Simulation summary

PBEsol on r2SCAN geometries run on Ta vacancy (V_Ta) in amorphous Ta₃₆Si₁₄N₅₀, mean over sites (remark: not checked against measurements; a learned potential made the glass; only 1 site gave a value; sites were chosen for an easy hop of the host's atom) finished: barrier for a neighbouring Ta atom to hop in = 0.99 eV